First-principles data

With HSE06, we obtain for Se_O in wurtzite ZnO [P63mc, no. 186] (charge-state-specific ground-state geometry) (remark: not checked against measurements) an algebraically smallest eigenvalue of Pij, the elastic dipole tensor, in the 0 charge state (positive if the crystal expands) of 14.3 eV, a median of the three elastic dipole tensor eigenvalues for the defect with charge 0 (positive when the crystal tends to expand) of 14.3 eV and an elastic dipole tensor, max. principal value (q = 0, > 0 for expansion) of 14.6 eV.
Calculations on Li on Mg's site next to Ti on Mg's site in MgO [Fm-3m] (in its lowest form at each charge) with DD-r2SCAN (remark: the supercell may bias an open shell's anisotropy; not checked against measurements) yield a lowest principal value of the force dipole tensor at defect charge q = -1, Fermi level at the top of the valence band (positive when it dilates the crystal) of 3.8 eV, an intermediate principal value of the elastic dipole tensor (positive = expansive) for charge state -1, Fermi level at the VBM of 4.4 eV and a P_max(q = -1, EF = E_VBM), largest eigenvalue of the elastic dipole tensor (positive = expansion) of 6.3 eV.